Computed values

At the hybrid DFT (HSE06) level, Sb substituting for Te in K2HgTe2 [Ibam] (1 in 12) shows a substitution energy of 1.74 eV.

At the OFR2 level, Rh substituting for Al in Pt3Al [P4/mbm] (1 in 8) (remark: doubtful: it includes the strain energy of another functional's geometry) shows a substitution energy of 3.89 eV.

At the r2SCAN+SOC level, lanthanum on the barium site in BaPt3Cu2 [#191] (1 in 6) shows a substitution energy of -1.24 eV.

According to DFT (LDA), gallium on the aluminum site in TiMo2Al [#216] (1 in 16) (remark: doubtful: it includes the strain energy of another functional's geometry) has a substitution energy of 0.01 eV.

According to DFT (r2SCAN), Bi substituting for Sb in rhombohedral Sb2Te3 [R-3m] (1 in 14) (remark: doubtful: it includes the strain energy of another functional's geometry) has a substitution energy of -0.32 eV.

According to GAM, Ta substituting for Ge in Sc5Ge3 [P63/mcm] (1 in 12) has a substitution energy of 3.59 eV.

At the SevenNet-0 (machine-learned potential) level, cadmium on the titanium site (10-fold site) in Ti3Cu4 [#139] (1 in 15) shows a substitution energy of 0.66 eV.

At the MACE-MPA-0 (machine-learned potential) level, indium on the silicon site (site 2 of 5) in SnSi5C6 [#8] (1 in 15) shows a substitution energy of 2.10 eV.

According to DFT-PBEsol, I substituting for S in KNaS [Pnma] (1 in 8) has a substitution energy of 1.47 eV.

At the r2SCAN+SOC level, tantalum on the niobium site in CaNb2Ir2 [#139] (1 in 10) (remark: doubtful: it includes the strain energy of another functional's geometry) shows a substitution energy of -0.14 eV.

At the DFT (r2SCAN) level, Si substituting for Al in GaAlS2Se [Cm] (1 in 6) shows a substitution energy of 3.14 eV.

At the PET-OMAD-S (machine-learned potential) level, lutetium on the scandium site (6-fold site) in Sc5InAl2 [#140] (1 in 20) shows a substitution energy of 0.26 eV.

At the DFT (r2SCAN) level, selenium on the tellurium site (next to 1 Ag and 2 In) in AgIn5Te8 [#111] (1 in 16) shows a substitution energy of -0.27 eV.

According to GAM, potassium on the sodium site in Na2LiAu3 [#194] (1 in 12) has a substitution energy of 0.30 eV.

According to PET-OMat-S (machine-learned potential), boron on the carbon site in ZnC [#164] (1 in 18) (remark: doubtful: it includes the strain energy of another functional's geometry) has a substitution energy of 0.84 eV.

According to DFT (r2SCAN), Ag substituting for Ca in CaNbO3 [R3c] (1 in 6) has a substitution energy of 4.04 eV.

According to PET-OMAD-S (machine-learned potential), arsenic on the tellurium site (site 2 of 2) in ordered PtS0.5SeTe0.5 [#6] (1 in 4) (remark: doubtful: it includes the strain energy of another functional's geometry) has a substitution energy of 0.08 eV.

At the PET-OMat-S (machine-learned potential) level, Ti substituting for Au in NbAu2 [P6/mmm] (1 in 18) shows a substitution energy of 0.49 eV.

At the DFT-PBEsol level, cobalt on the ruthenium site in La3Ru [#62] (1 in 8) shows a substitution energy of 0.43 eV.

At the DFT (LDA) level, platinum on the palladium site (site 1 of 5) in Pd7Ag5 [#25] (1 in 21) (remark: doubtful: it includes the strain energy of another functional's geometry) shows a substitution energy of 0.05 eV.

According to vdW-DF-cx, zinc on the gallium site in MAX-phase Nb2GaC (1 in 8) (remark: doubtful: it includes the strain energy of another functional's geometry) has a substitution energy of 0.49 eV.

According to hybrid DFT (HSE06), silver on the gold site in HfAuIn [#216] (1 in 16) (remark: doubtful: it includes the strain energy of another functional's geometry) has a substitution energy of 1.51 eV.

According to PET-OMat-S (machine-learned potential), iron on the hafnium site in AlB2-type HfB2 (1 in 8) has a substitution energy of 3.68 eV.

At the LAK level, indium on the titanium site in cubic Laves phase TiCo2 (1 in 8) (remark: doubtful: it includes the strain energy of another functional's geometry) shows a substitution energy of 1.17 eV.

At the r2SCAN+SOC level, barium on the calcium site (4-fold site) in Ca5Ga3 [#69] (1 in 20) (remark: doubtful: it includes the strain energy of another functional's geometry) shows a substitution energy of 0.38 eV.

According to SevenNet-l3i5 (machine-learned potential), cadmium on the gallium site in SrPtGa [#194] (1 in 8) has a substitution energy of 0.76 eV.

According to DFT (r2SCAN), silicon on the aluminum site (site 1 of 4) in Al7P6As [#44] (1 in 14) has a substitution energy of 2.13 eV.

At the DFT-PBEsol level, lithium on the palladium site (site 3 of 3) in Ti4Pd5Zn [#123] (1 in 20) shows a substitution energy of 1.14 eV.

At the DFT (r2SCAN) level, antimony on the germanium site in Hf4GeC2Bi [#187] (1 in 4) shows a substitution energy of 0.21 eV.

According to TM, iodine on the selenium site in V2Se [#129] (1 in 8) (remark: doubtful: it includes the strain energy of another functional's geometry) has a substitution energy of 1.52 eV.

At the DFT-PBEsol level, aluminum on the germanium site (3-fold site) in LaPtGe2 [#11] (1 in 16) shows a substitution energy of 0.28 eV.

According to PET-MAD-S 1.6 (machine-learned potential), fluorine on the chlorine site (4-fold site) in RbBeCl3 [#12] (1 in 18) has a substitution energy of -2.10 eV.